Simulation summary

We ran TASK on an N vacancy with added H near the interface of Si3N4 on the polar faces of GaN (1.4 Å into the GaN from interface 1, the Ga face, (0001), of GaN against Si3N4) (remark: one site in one model; shallow levels aren't counted; the passivant doesn't stay bonded at the defect; the defect moves or rebonds away from this site; a charge that is stable in HSE06 wasn't tried in r2SCAN; its depth differs with its charge) and found that its lowest-energy charge state with the Fermi level at the GaN valence band edge is 2 e and its favored charge state under n-type-limit conditions, E$_F$ = E$_C$ of GaN is -2 e.

When a Ga vacancy near the interface of SiO$_2$ on the polar faces of GaN (d = 3.3 Å from interface 1 into GaN, (0001) Ga-face of GaN abutting SiO$_2$, NN: 4 N) is calculated with DFT-HSE06 (remark: one site in one model; shallow levels aren't counted; the defect moves or rebonds away from this site), the lowest-energy charge state with the Fermi level at the GaN valence band edge is 3 e and the favored charge state under n-type-limit conditions, E$_F$ = E$_C$ of GaN is -3 e.

We ran TASK on a near-interface V_Al in a pseudomorphic Al$_{0.25}$Ga$_{0.75}$N/GaN(0001) heterostructure (in Al$_{0.25}$Ga$_{0.75}$N, 1.6 Å from interface 1 (GaN (0001), Ga face, against Al$_{0.25}$Ga$_{0.75}$N), 4 N first neighbours) (remark: one site in one model; shallow levels aren't counted; the defect moves or rebonds away from this site) and found that its lowest-energy charge state with the Fermi level at the GaN valence band edge is 3 e and its favored charge state under n-type-limit conditions, E$_F$ = E$_C$ of GaN is -3 e.

We ran TASK on near-interface O vacancy in HfO$_2$/GaN(0001) (interface 2 between GaN (N face, (000-1)) and amorphous HfO$_2$, 1.5 Å into the HfO$_2$, 3 Hf nearest neighbours) (remark: one site in one model; shallow levels aren't counted; the defect moves or rebonds away from this site) and found that its lowest-energy charge state with the Fermi level at the GaN valence band edge is 1 e and its favored charge state under n-type-limit conditions, E$_F$ = E$_C$ of GaN is 0.00 e.

We ran DFT-HSE06 on interstitial H near the interface of Al2SiO5 on GaN(0001) (3.3 Å into the amorphous Al2SiO5 from interface 2, the N face, (000-1), of GaN against Al2SiO5, bonded to 1 O at charge +1, bonded to 2 Al at charge -1) (remark: one site in one model; shallow levels aren't counted; includes a wider rearrangement of the stack) and found that its lowest-energy charge state with the Fermi level at the GaN valence band edge is 1 e and its favored charge state under n-type-limit conditions, E$_F$ = E$_C$ of GaN is -1 e.

We ran DFT-HSE06 on Si on Ga's site with added H near the interface of Al2O3 on GaN(0001) (3.5 Å into the GaN from interface 1, the Ga face, (0001), of GaN against Al2O3) (remark: one site in one model; shallow levels aren't counted; the passivant doesn't stay bonded at the defect; its depth differs with its charge) and found that its lowest-energy charge state with the Fermi level at the GaN valence band edge is 2 e and its favored charge state under n-type-limit conditions, E$_F$ = E$_C$ of GaN is 0.00 e.